{"formula": "H_i in a-In-Si-O (In:Si = 14:1)", "case": "-1 charge, hydroxyl H on an O linked to In at 2.23, 2.23, 2.31 Å, next O at 2.0 Å from H", "xc": "DFT-r2SCAN", "remark": "a learned potential made the glass; this method's wavenumbers just missed their lab check", "harmonic O-H stretch wavenumber [cm-1]": 3415, "O-H bond length [Å]": 0.982, "Bader charge of H [e]": 0.59}
{"formula": "adsorbate-free Cu(111)", "case": "surface Cu atom (bonded to 9 Cu, and to C of the adsorbate; 0.1 Å above the adsorbate-free surface's top heavy atom; one of 3 alike) beside the adsorbed product of the step InMe3 → InMe2* + Me*, adsorption density 1.14 nm⁻²", "xc": "r²SCAN ΔSCF on r²SCAN+rVV10 geometries", "remark": "its lab check passed, but had no case like this; the product may have lower forms", "core-level Cu 2p3/2 binding energy (from the Fermi level, calibrated to one measured line) [eV]": 932.62, "core-level Cu 2p3/2 binding-energy shift (relative to the substrate's own line) [eV]": -0.18, "initial-state part of the Cu 2p3/2 shift (relative to the substrate's own line) [eV]": -0.20, "final-state (screening) part of the Cu 2p3/2 shift (relative to the substrate's own line) [eV]": 0.02}
{"formula": "polar orthorhombic (Pca21) HfO2 with Y on 12.5% of the cation sites and W on 6.25% of the cation sites", "case": "zero pressure, single Hf26Y4W2O64 SQS realization, uniform (no nucleation or domain walls) switching via Pbcm with through-plane O displacement past the cations", "xc": "DFT-r2SCAN", "remark": "not checked against measurements", "switching barrier [meV per formula unit]": 189.6, "energy of the reversed state relative to the start, with the dopants left in place [meV per formula unit]": 1.8, "spontaneous polarization (half the charge switched along c) [μC/cm²]": 72.9}
{"formula": "reaction Ru(CH2CHCHCH2)(PhEt)* → Ru(CH2CHCCH2)(PhEt)* + H* on Ru(10-15) precovered with 1.2 PhEt per nm²", "case": "1.69 nm² cell, PhEt: ethylbenzene", "xc": "optB88-vdW//rev-vdW-DF2", "remark": "the same calculation in rev-vdW-DF2 missed its lab check on clean surfaces' barriers", "energy of the transition state relative to the gas-phase reactant [eV]": -4.09}
{"formula": "ZrSiO4", "sg": "I41/amd", "case": "interstitial H next to interstitial H, charge -1, spin 1/2, about C1 symmetry, nucleus: Si with 4 O at 1.61 to 1.64 Å, 3.69 Å from the atom with the most spin", "xc": "DFT-HSE06", "remark": "this charge is never the stable one", "net spin on the atom (in its Voronoi cell) [electrons]": 0.004, "net p spin on the atom (in its PAW sphere) [electrons]": 0.001, "net d spin on the atom (in its PAW sphere) [electrons]": 0.001}
{"formula": "Ge-Sn co-doped m-ZrO2 (P21/c), 3.12 cat% Ge and 3.12 cat% Sn", "case": "0 GPa, Zr30GeSnO64 quasirandom supercell, single configuration", "xc": "DFT (LDA)", "remark": "not checked against measurements", "shortest edge of the pseudocubic cell [Å]": 5.079, "middle edge of the pseudocubic cell [Å]": 5.153, "longest edge of the pseudocubic cell [Å]": 5.259}
{"formula": "decomposition of adsorbed cyclo[CH(O)CHCH2CH2CHCH] to adsorbed 1,3-cyclohexadiene and adsorbed O on Rh(100)", "case": "chd: 1,3-cyclohexadiene", "xc": "RPBE//rev-vdW-DF2", "activation barrier from the adsorbed reactant [eV]": 0.89}
{"formula": "a-InGaO (In:Ga = 2:1)", "case": "O atom (bonded to 2 In and 1 Ga at 1.86 to 2.15 Å), undefected host, quenched structure no. 3", "xc": "HSE06 on r²SCAN geometries", "remark": "such values missed their lab check; a learned potential made the glass", "quadrupole coupling C_Q of ¹⁷O [MHz]": 6.40}
{"formula": "GaN", "sg": "P6_3mc, No. 186", "case": "Ga recoil, wurtzite phase, 51.4 eV PKA bonded to 4 N, 192 atoms, T = 0 K, launched ~3° off [000-1] and 69° off the vector to a bonded neighbor, aimed to miss the N atom 3.2 Å ahead by 0.2 Å, one MD run", "xc": "DFT-r2SCAN", "remark": "not checked against measurements", "energy stored in the relaxed damage [eV]": 6.51}
{"formula": "shorted metal-ferroelectric-metal structure of Pca2_1 Hf0.5Zr0.5O2(111) with Ru(0001) as top and bottom electrodes", "case": "6 cation planes thick, ordered alloy, hcp Ru strained to fit the film, abrupt single-domain model, polarization counted from cubic fluorite, with Hf in place of all the outermost cations at its top interface, polarized away from the top interface", "xc": "HSE06 band edges on the r²SCAN+rVV10 line-up", "remark": "this method missed its lab check", "electron barrier (interface that the polarization points away from) [eV]": 2.18, "electron barrier (interface that the polarization points toward) [eV]": 2.46, "hole barrier (interface that the polarization points away from) [eV]": 3.57, "hole barrier (interface that the polarization points toward) [eV]": 3.28}
{"formula": "Sr/Ge co-doped zinc-blende GaN (12.5% Sr and 12.5% Ge, as fractions of cation sites)", "case": "0 GPa, Ga36Sr6Ge6N48 quasirandom supercell, single configuration", "xc": "r²SCAN+rVV10", "remark": "not checked against measurements", "energy relative to the wurtzite phase [meV per formula unit]": 5.3}
{"formula": "β-N4Si3", "sg": "P6_3/m, No. 176", "case": "Zn at an interstitial site (Zn_i), zero net charge", "xc": "DFT-r2SCAN", "distance from Zn to N (the 3 nearest N) [Å]": 2.56, "distance from Zn to Si (the 3 nearest Si) [Å]": 2.71}
{"formula": "fully passivated Si(100)-2×1 with one OH on each dimer atom along one side of the row and one H on each along the other", "case": "band of the Hf-Cl stretch of Cl bonded to Hf (3 modes per cell) at the reacting site before the step O-H* + O-HfCl3* → (O)2HfCl2* + HCl (earlier: HfCl4 binds at O-H and loses Cl as HCl), in-plane cell area of 1.2 nm²", "xc": "r²SCAN+rVV10", "harmonic wavenumber (intensity-weighted mean) [cm-1]": 365, "harmonic wavenumber with D in place of H [cm-1]": 364}
{"formula": "Si–Cl bond scission by HF2⁻(aq) in the Si(SiH3)3–Cl cluster representing a halogen-etched Si surface", "case": "no extra explicit waters, [etchant] = 1 mol/L, by an associative mechanism", "xc": "ωB97M-V/SMD//B3LYP-D4", "remark": "this method missed its lab check; no saddle was found, so a constrained structure stands in for it; in ωB97M-V/SMD it lies below a neighboring minimum, so is no barrier from that side; with so few waters the separated reactants lie too high, so the etchant seems too reactive", "Gibbs energy of the first transition state relative to the separated reactants (Si-F forms and H transfer, 25 °C) [kJ/mol]": 21.2}
{"formula": "TiN(100) clean surface", "case": "reaction SiH2(NHtBu)2 → SiH2(NHtBu)* + NHtBu* (dissociative adsorption), A = 1.16 nm² per surface cell", "xc": "r²SCAN+rVV10", "remark": "its electronic state is in doubt; the saddle may be that of another motion", "zero-point correction to the activation barrier (from the adsorbed state) [eV]": -0.07, "zero-point correction to the transition-state energy (relative to the separated reactants) [eV]": -0.01}
{"formula": "a-InGaO (In:Ga = 1:2)", "case": "O atom (neighbours Ga at 1.84 Å (which has 5 O), Ga at 1.90 Å (5 O), In at 2.12 Å (6 O)), undefected host, quenched structure no. 4", "xc": "DFT-r2SCAN", "remark": "not checked against measurements; a learned potential made the glass", "initial-state O 1s binding-energy shift (relative to its element's mean in the defect-free film) [eV]": -0.38}
{"formula": "low quartz (O2Si)", "case": "Zr–Zr complex (Zr_Si–Zr_Si), net magnetization 1 μB (q = +1), 0 μB (q = 0)", "xc": "DD-r²SCAN", "remark": "it has rearranged away from the named sites; the pair isn't bound at some charges; one vibration describes it poorly; from an extrapolated curve; such barriers missed their lab check, and real ones can be far lower", "classical capture barrier from the configuration-coordinate curves (hole capture at charge 0) [eV]": 0.02}
{"formula": "H interstitial near the Si3N4–Si(111) interface", "case": "2.4 Å on the Si side of interface 1, coordinated by 1 Si at charge +1 and by 1 Si at charge -1", "xc": "DFT-HSE06", "remark": "one site in one model; one charge is only metastable; this method missed its lab check; includes rebonding", "vertical level above valence band of Si (charge 0 to +1) [eV]": 0.69, "relaxation energy after the vertical transition (charge 0 to +1) [eV]": 0.97, "mass-weighted displacement ΔQ between the charge states (+1/0) [amu^½ Å]": 4.7}
{"formula": "monoclinic HfO2", "sg": "P21/c", "case": "Nb on Hf's site next to Zr on Hf's site, charge -1, spin 1, about C1 symmetry, nucleus: Nb with 7 O at 2.11 to 2.28 Å, part of the defect and with the most spin", "xc": "DFT-HSE06", "remark": "transition-metal guests' couplings missed their lab check; much of the isotropic part may be the PAW potential's error; the PAW potential put a test molecule's isotropic part far off; the orbital term is left out, and may be large", "isotropic ⁹³Nb hyperfine coupling a [MHz]": -256}
{"formula": "wurtzite AlN", "sg": "P63mc", "case": "Zr on Al's site next to a vacancy of N, charge 0, spin 1, about Cs symmetry, nucleus: Al with 3 N at 1.90 to 1.92 Å, 2.93 Å from the atom with the most spin, mean of 2 alike", "xc": "DD-PBE0 on HSE06 geometries", "quadrupole coupling eQVzz/h of ²⁷Al [MHz]": 3.81, "net spin on the atom (in its Voronoi cell) [electrons]": 0.200}
{"formula": "wurtzite Al0.67Sc0.33N(0001) capacitor with short-circuited Pt(111) electrodes", "case": "t = 8 cation planes, chain-ordered alloy with zigzag chains of the less abundant cation, fcc Pt lattice-matched to the film by strain, abrupt single-domain model, 1 ML Ti replacing the outermost electrode plane at the top interface, P toward the top interface", "xc": "LDA on r²SCAN+rVV10 geometries", "remark": "not checked against measurements; an electrode reconstructed", "out-of-plane electric field in the film (negative if it opposes the polarization) [MV/cm]": -4.7}
{"formula": "InGaZnO4", "sg": "P2/m", "case": "Ga on Zn's site next to interstitial O, with its cations ordered, net spin 0 μB at charge +1 and 1 μB at charge 0, in a metastable form at charge +1", "xc": "DD-r²SCAN", "remark": "a lower electronic state was found; one charge is never the lowest (negative U); the pair isn't bound at some charges; one vibration describes it poorly; such barriers missed their lab check, and real ones can be far lower", "classical capture barrier from the configuration-coordinate curves (hole capture at charge 0) [eV]": 0.05}
{"formula": "organosilicate glass (SiCOH) with CH2 as a quarter of its bridges (modelled as Si32C16O48H32)", "case": "reaction Si-C + HBr → Si-Br + H-C of one molecule with one Si-C bond, at one 1.87 Å bond picked for a low transition state, with the attacked Si bonded to 2 O and 2 C, and the leaving C to 2 H and 2 Si at angles of 108°, 108° and 120° to the bond, in the product", "xc": "r²SCAN+rVV10", "remark": "the glass is a bond-switching model", "distance from the attacked Si to the leaving C [Å]": 3.42, "distance from the attacked Si to the molecule's Br [Å]": 2.29, "distance from the molecule's Br to the transferred H [Å]": 2.72, "distance from the leaving C to the transferred H [Å]": 1.08}
{"formula": "NNb", "sg": "P-6m2, No. 187", "case": "migration of the Sb interstitial", "xc": "optB86b-vdW on r²SCAN geometries", "remark": "not checked against measurements; a lower path may be missing", "migration barrier (within the (001) plane) [eV]": 3.81, "upper bound on the migration barrier (in all three dimensions) [eV]": 4.07, "solution energy at the highest saddle (against bulk Sb) [eV]": 17.03, "migration barrier as a true interstitial, never resting on a host atom's site [eV]": 2.30}
{"formula": "MoSi2", "sg": "I4/mmm", "case": "cleavage through a sheet of Pd on Mo sites in the (001) plane, C11b structure, 2.44 Pd per nm² or 1 per 4 primitive cells of the plane, neutral cell, cut between atomic planes 1.33 Å apart, with Si outermost on both sides", "xc": "RPBE on rescaled r²SCAN geometries", "remark": "not checked against measurements; may depend on the slab's thickness", "change in the relaxed work of separation per Pd atom (its segregation energy from the crystal to the new surface, negative if it embrittles) [eV]": -1.80, "relative change in the relaxed work of separation (from the pure crystal's) [%]": -15.9, "relaxed work of separation (both faces together) [J/m²]": 3.65}
{"formula": "adsorbate-free Ir(111)", "case": "Cl atom (bonded to P; one of 3 alike) of intact adsorbed PCl3, adsorption density 0.98 nm⁻²", "xc": "PBEsol ΔSCF on r²SCAN+rVV10 geometries", "remark": "not checked against measurements; at best metastable, as a reacted form is lower", "core-level Cl 2p3/2 binding-energy shift (relative to Cl bonded to P in gaseous PCl3, after adding the adsorbate-free surface's work function) [eV]": -1.60}
{"formula": "reaction Ni(CH3C(O)CHC(CH2)O)* → Ni* + CH3C(O)CHC(CH2)O* on Ni/Si-terminated NiSi(010) (axes b < a < c)", "xc": "rev-vdW-DF2", "remark": "this method puts whole depositions too far uphill", "reaction energy (each species adsorbed separately) [eV]": -0.89}
{"formula": "Si-Ce co-doped m-Hf0.5Zr0.5O2 (P21/c), 6.25 cat% Si and 6.25 cat% Ce", "case": "0 GPa, Hf14Zr14Si2Ce2O64 quasirandom supercell, single configuration", "xc": "DFT-HSE06", "mean static permittivity (at fixed strain)": 18.7, "lowest principal static permittivity (at fixed strain)": 16.3, "middle principal static permittivity (at fixed strain)": 18.7, "highest principal static permittivity (at fixed strain)": 20.9}
{"formula": "amorphous Si2N2O with 1.7 NH2, 3.4 OH and 3.4 NH per nm²", "case": "etch step (*N)(*O)2SiF + HF(g) + H2O(g) → (*N)(*O)SiF2 + *OH + H2O(g) (HF breaking the Si-O back bond, with H2O as the proton's relay), at the Si that starts bonded to F at 1.59, O at 1.62, O at 1.62 and N at 1.70 Å, whose 1.62 Å bond breaks, 1.18 nm² cell", "xc": "rev-vdW-DF2//r²SCAN+rVV10", "remark": "not checked against measurements; a better way to the gas may need less; its edge-sharing tetrahedra may be unusually reactive; one patch of a glass that a learned potential made; one site of one small amorphous model; the surface is metastable, as it has a lower form", "desorption energy of the gaseous product [eV]": 0.57}
{"formula": "wurtzite Al0.75Sc0.25N with Hf on 6.25% of the cation sites and compensating vacancies on 2.08% of the cation sites", "case": "(0001) film at +2% biaxial strain, one quasi-random Al32Sc12Hf3N48 cell, uniform polarization reversal through the layered hexagonal structure", "xc": "r²SCAN+rVV10", "volume per cation site (at the transition state) [Å³]": 21.25, "c/a ratio (at the transition state)": 1.318, "calculated band gap (at the transition state) [eV]": 1.99}
{"formula": "polar orthorhombic (Pca21) Hf0.5Zr0.5O2 with N on 3.12% of the anion sites and compensating vacancies on 1.56% of the O sites", "case": "epitaxially strained to the (111) plane of the polar phase at +2% biaxial strain, in its own lowest-energy orientation, single Hf16Zr16O61N2 SQS", "xc": "r²SCAN+rVV10", "effective coordination number of Hf": 6.6, "mean bond length of Hf [Å]": 2.145, "effective coordination number of Zr": 6.5, "mean bond length of Zr [Å]": 2.152, "effective coordination number of O": 3.4, "mean bond length of O [Å]": 2.149}
{"formula": "CTi", "sg": "Fm-3m, No. 225", "case": "solute Bi atoms, chemical potentials bounded by the elemental phases or spontaneous vacancy formation, competing compounds not considered", "xc": "PBEsol on r²SCAN geometries", "remark": "the same calculation in r2SCAN missed its lab check", "equilibrium activation energy of diffusion by C vacancies, from its most stable site (Ti-rich) [eV]": 2.99, "equilibrium activation energy of diffusion by C vacancies, from its most stable site (C-rich) [eV]": 3.88}